Simulation summary

hexagonal Hf6FeSn2 [P-62m, #189] | r2SCAN + spin-orbit coupling | MAE per unit volume 0.59 MJ/m³ | MCA energy 0.69 meV per magnetic atom
WMoRhPt [Pmmm] | r²SCAN | Pt-site V_zz -8.03 ×10²¹ V/m² | η of the EFG at Pt 0.20
Cu2CdSiTe2Se2 [Fmm2], Ni on Cu's site | DD-RSH-CAM | (+/0) thermodynamic transition level above the valence band edge 1.16 eV | (+/0) thermodynamic transition level below the conduction band edge 0.30 eV
Y4GeO8 [Pnma], Sb on Ge's site, in the growth that favours it most | r2SCAN with HSE06 band edges | formation energy E_f of the defect with charge +1 for a Fermi level at the top of the valence band -0.32 eV | formation energy E_f of the defect with charge 0 for a Fermi level at the top of the valence band 1.92 eV
monoclinic BaPd(PO4)2 [C2/m, #12], Ba on the Pd site (Ba_Pd), at the chemical potentials of the host's decomposition phases | r2SCAN with HSE06 band edges (remark: further charges may be stable) | midgap formation energy 4.76 eV
monoclinic GaSi3C3N [Pm, #6] | r²SCAN (remark: signs depend on the cell's orientation) | Pockels coefficient r23 -0.09 pm/V | Pockels coefficient r42 -0.05 pm/V | Pockels coefficient r51 0.04 pm/V | Pockels coefficient r13 -0.03 pm/V
Ti(SeO3)2 [P21/c], Al on Ti's site, in the growth that favours it most | r2SCAN with HSE06 band edges | midgap formation energy 0.38 eV
SnIrTe4 [C2/m], 193Ir Mössbauer spectrum | r2SCAN+rVV10 | QS(Ir) 1.14 mm/s | Ir-site V_zz 7.27 ×10²¹ V/m² | η of the EFG at Ir 0.32
monoclinic PtTe5 [C2/m, #12] | r2SCAN+rVV10 | Pt-site V_zz -3.92 ×10²¹ V/m² | η of the EFG at Pt 0.50
orthorhombic Ca6IrZn [Amm2, #38] | r²SCAN | Ir-site V_zz 4.39 ×10²¹ V/m² | η of the EFG at Ir 0.41 | absolute value of the nuclear quadrupole coupling constant of iridium 86.5 MHz | highest Ir NQR frequency 44.5 MHz
monoclinic La3Pt2Au4 [C2/m, #12] | r²SCAN | Pt-site V_zz 31.0 ×10²¹ V/m² | η of the EFG at Pt 0.91
BaNi/amorphous SiO2 stack | r²SCAN (remark: a learned potential made the glass; the effective work function missed its lab check) | unrelaxed work of adhesion 1.372 J/m²